First-principles data

Compound	Symmetry	Method	Remark	Bulk over shear modulus	Longitudinal sound speed [km/s]	Transverse sound speed [km/s]	Mean sound speed [km/s]	Debye temperature [K]	Minimum lattice thermal conductivity [W/(m K)]
intermetallic Hf<sub>3</sub>In	No. 139	r2SCAN	metallic, and in good metals electrons carry most of the heat	1.71	3.97	2.27	2.53	269	0.61
double perovskite LiBa<sub>2</sub>OsO<sub>6</sub>	-	r2SCAN	-	2.08	4.69	2.54	2.83	356	0.97
Sc<sub>8</sub>C<sub>4</sub>O	No. 166	r2SCAN	metallic, and in good metals electrons carry most of the heat	1.50	7.81	4.64	5.14	611	1.5
barium indium bismuth oxide (Ba<sub>2</sub>InBiO)	No. 11	r2SCAN+rVV10	-	1.92	3.05	1.69	1.89	175	0.35
KNaNbOF<sub>5</sub>	No. 33	r2SCAN	-	1.93	4.03	2.23	2.49	295	0.75
AgSnP<sub>2</sub>Se<sub>6</sub>	No. 5	r2SCAN+rVV10	metallic, and in good metals electrons carry most of the heat	2.10	2.97	1.60	1.79	182	0.40
intermetallic Cu<sub>2</sub>Zn	No. 65	r2SCAN	metallic, and in good metals electrons carry most of the heat	2.97	4.85	2.34	2.63	341	1.0
C<sub>18</sub>H<sub>18</sub>Eu<sub>2</sub>N<sub>2</sub>O<sub>22</sub>	No. 2	r2SCAN+rVV10	-	1.82	4.25	2.39	2.66	371	1.1
GePS	No. 52	r2SCAN+rVV10	-	1.41	4.18	2.53	2.79	295	0.65
cesium palladium hydride (Cs<sub>2</sub>PdH<sub>4</sub>)	No. 136	r2SCAN+rVV10	-	2.85	2.32	1.13	1.27	132	0.31
intermetallic BaYBi	No. 139	r2SCAN+rVV10	metallic, and in good metals electrons carry most of the heat	1.99	3.09	1.70	1.89	168	0.32
intermetallic SrIn	No. 43	r2SCAN	metallic, and in good metals electrons carry most of the heat	1.49	3.40	2.02	2.24	205	0.39
intermetallic Mg<sub>5</sub>In<sub>5</sub>Ga<sub>2</sub>	No. 12	r2SCAN	metallic, and in good metals electrons carry most of the heat	3.63	3.56	1.60	1.80	191	0.48
yttrium gallium telluride (Y<sub>5</sub>GaTe<sub>5</sub>)	No. 12	r2SCAN+rVV10	metallic, and in good metals electrons carry most of the heat	1.55	4.09	2.41	2.67	253	0.50
intermetallic Sc<sub>3</sub>Ru<sub>4</sub>Ga	No. 123	r2SCAN	metallic, and in good metals electrons carry most of the heat	2.38	5.60	2.91	3.25	388	1.0
Mn<sub>3</sub>GeBr<sub>8</sub>	No. 166	r2SCAN+U+rVV10	-	1.90	2.86	1.59	1.77	175	0.37
Er<sub>3</sub>CuSiS<sub>7</sub>	No. 173	r2SCAN	-	1.99	4.63	2.54	2.83	312	0.74
β-HgO<sub>2</sub>	-	r2SCAN+rVV10	-	4.99	3.04	1.21	1.37	167	0.51
K<sub>2</sub>S<sub>2</sub>O<sub>8</sub>	No. 2	r2SCAN	-	1.93	3.83	2.12	2.36	284	0.73
magnesium nickel phosphide (MgNi<sub>7</sub>P<sub>2</sub>)	No. 139	r2SCAN	metallic, and in good metals electrons carry most of the heat	2.24	6.35	3.36	3.75	493	1.4
intermetallic La<sub>8</sub>ZnGa<sub>2</sub>	No. 12	r2SCAN	metallic, and in good metals electrons carry most of the heat	3.47	2.72	1.24	1.40	133	0.29
intermetallic Ti<sub>5</sub>Co<sub>3</sub>	No. 123	r2SCAN	metallic, and in good metals electrons carry most of the heat	1.78	6.40	3.63	4.03	496	1.3
lanthanum yttrium telluride (LaYTe<sub>2</sub>)	No. 160	r2SCAN+rVV10	metallic, and in good metals electrons carry most of the heat	1.91	4.08	2.27	2.52	238	0.48
Ca2IrPd3Sn4	P-4m2	r2SCAN	metallic, and in good metals electrons carry most of the heat	3.71	3.88	1.73	1.95	207	0.52
Zr5AgSn3	P63/mcm	r2SCAN	metallic, and in good metals electrons carry most of the heat	1.96	4.97	2.74	3.06	326	0.75
ErNi9In2	P4/mbm, #127	r2SCAN	metallic, and in good metals electrons carry most of the heat	2.32	5.10	2.67	2.99	375	1.0
TaNb6Pt	Pm-3	r2SCAN	metallic, and in good metals electrons carry most of the heat	2.72	5.23	2.60	2.91	332	0.85
strontium copper ruthenium oxide (Sr<sub>6</sub>CuRu<sub>2</sub>O<sub>12</sub>)	No. 12	r2SCAN	-	2.44	5.84	3.01	3.37	418	1.1
intermetallic SrCaPd<sub>2</sub>Ga<sub>4</sub>	No. 38	r2SCAN	metallic, and in good metals electrons carry most of the heat	2.31	3.71	1.94	2.17	236	0.56
intermetallic Hf<sub>3</sub>Nb<sub>2</sub>Ir<sub>3</sub>	No. 193	r2SCAN	metallic, and in good metals electrons carry most of the heat	2.57	4.57	2.31	2.59	294	0.74
LuB2C	Pbam	r2SCAN	metallic, and in good metals electrons carry most of the heat	1.21	6.90	4.32	4.76	656	1.9
Mn<sub>2</sub>NbV<sub>3</sub>(PO<sub>4</sub>)<sub>6</sub>	No. 1	r2SCAN+U	-	2.58	7.79	3.94	4.41	565	1.6